First-principles data

hybrid DFT (HSE06) predicts that C on Al's site next to a vacancy of O in α-Al2O3 (space group R-3c) (charge 0, spin 1/2, about C1 symmetry, nucleus: O with 4 Al at 1.80 to 2.03 Å, 2.41 Å from the atom with the most spin) (remark: this charge is never the stable one) has a PAW-sphere p spin population of the atom of 0.028 electrons. hybrid DFT (HSE06) gives a vacancy on the Ti sublattice in rutile TiO$_2$ (charge -1, spin 1/2, about C1 symmetry, nucleus: O with 1 O at 1.30 Å and 1 Ti at 2.24 Å, part of the defect and with the most spin) (remark: this charge is never the stable one; the state is in doubt) a PAW-sphere p spin population of the atom of 0.463 electrons. hybrid DFT (HSE06) gives B at the Si position paired with H at an interstitial site in α-quartz SiO$_2$ (charge -1, spin 1/2, about C1 symmetry, nucleus: O with 1 B at 1.47 Å and 1 Si at 1.58 Å, 2.21 Å from the atom with the most spin) (remark: this charge is never the stable one) a PAW-sphere p spin population of the atom of 0.031 electrons. hybrid DFT (HSE06) gives a vacancy of Hf in HfZrO4 (space group Pc) (polar orthorhombic phase, Hf and Zr in alternate (001) planes, charge -3, spin 1/2, about C1 symmetry, nucleus: O with 1 Hf at 2.11 Å, 1 Zr at 2.14 Å and 1 O at 2.20 Å, with the most spin) (remark: this charge is never the stable one) a PAW-sphere p spin population of the atom of 0.664 electrons.